rutile GeO2 (P42/mnm), (001) surface, 8.7 Å film by PBE -> ionization potential 6.8 eV
ZnSnN$_2$ (zinc tin nitride) (R3m) by PBE -> cell volume per atom 14 Å³/atom
Os2P2NCl (Pc), (010) surface, 11.2 Å film by RPBE (remark: doubtful: it includes the strain energy of another functional's geometry) -> surface energy per unit area -0.1 J/m²
GaAlAs$_2$(0 1 0) (Cm), d$_{slab}$ = 6.0 Å by MS2 -> ionization potential 5.4 eV
Fe$_2$Te$_3$S (Pm) by r2SCAN -> calculated E$_g$ 0.3 eV
C15 NbCo$_2$, neutral Nb on the Co site (Nb$_{\mathrm{Co}}$), supercell of 24 atoms, under niobium-rich conditions by PBEsol (remark: doubtful: it includes the strain energy of another functional's geometry) -> defect formation energy 0.0 eV
FePtPd$_2$Ni$_2$ (C2) by EAM (force field) -> bulk modulus B$_0$ 186 GPa
ZnSiN$_2$ (zinc silicon nitride) (Cm), ε$_{biaxial}$ = +3%, strain plane (11$\bar{2}$0) in the ordered-cell basis by PBE -> a 5.482 Å, b-axis lattice constant 3.025 Å, c-axis length 5.429 Å
In$_4$GaP$_3$As$_2$(11$\bar{2}$0) (R3m), d$_{slab}$ = 4.2 Å by LAK -> ionization potential 5.6 eV
Al$_3$GaP$_4$ (Cm), neutral Al monovacancy (V$_{\mathrm{Al}}$) (site 1 of 3), supercell size: 32 atoms by PBEsol -> mean radial displacement of the defect's first coordination shell (positive outward) -0.041 Å, maximum displacement of a host atom from its unrelaxed position 0.124 Å
ScAuSi (P-62m) by PBEsol -> calculated E$_g$ 0.0 eV
ZrS$_2$ (zirconium disulphide) (P2$_1$/c), (0 1 0) facet, d$_{slab}$ = 12.7 Å by r2SCAN (remark: doubtful: it includes the strain energy of another functional's geometry) -> surface energy per unit area 1.1 J/m²
Al$_3$InN$_4$ (P$\bar{4}$3m) by LDA (remark: doubtful: it includes the strain energy of another functional's geometry) -> InN–AlN mixing energy (F$\bar{4}$3m endmembers as reference) 46.47 meV atom⁻¹
Hf3TiO8 (I-42m), neutral O vacancy (4-fold site), 24-atom cell by PBEsol -> maximum displacement of a host atom from its unrelaxed position 0.215 Å
AuCu3Sn4 (C2/m), (010) surface, 6.3 Å film by PBEsol -> calculated E$_g$ 0.0 eV
LaB$_{12}$ (lanthanum dodecaboride) (Fm$\bar{3}$m), (0 0 1) facet, d$_{slab}$ = 11.4 Å by PET-MAD-S 1.6 (machine-learned potential) -> surface energy per unit area 3.0 J/m²
NaC (disodium acetylide) (I4$_1$/acd), (1 1 0) facet, d$_{slab}$ = 7.2 Å by HSE06@PBE -> ionization potential 5.9 eV
MgZnSnO$_4$ (Pmc2$_1$) by HSE03 -> calculated E$_g$ 3.0 eV
L10 AgAu(1 1 0) (P4/mmm), d$_{slab}$ = 10.3 Å by RPBE -> E$_{vac}$ − E$_F$ 4.2 eV
Mg$_2$FeNiF$_8$ (Immm) by HSE06 -> maximum spin magnetic moment on a single atom 3.735 Bohr magnetons
Cu$_2$InGaO$_4$ (P$\bar{3}$m1) by PBEsol -> a 3.137 Å, c-axis length 11.54 Å, volumetric mass density 6.340 g/cm³, mean nearest-neighbour distance 1.899 Å, mean interatomic distance between gallium and its 6 nearest neighbouring atoms 2.047 Å
MoGeSi(0 0 1) (Cmcm), d$_{slab}$ = 9.3 Å by optB88-vdW -> calculated E$_g$ 0.0 eV
CsCl-type potassium iodide(1 1 0), d$_{slab}$ = 15.4 Å by HSEsol -> electron affinity χ 1.8 eV; vs observed: KI (Fm-3m): electron affinity = 1.1 eV
InMnO$_3$ (P6$_3$/mmc), neutral Mn monovacancy (V$_{\mathrm{Mn}}$), supercell size: 30 atoms by vdW-DF (remark: not the ground state) -> electronic density of states near the Fermi level (within about 0.4 eV) 0.111 states/eV per atom, degree of spin polarisation around E$_F$ 76.33 %, net spin magnetic moment per cell 17 Bohr magnetons, maximum spin magnetic moment on a single atom 3.377 Bohr magnetons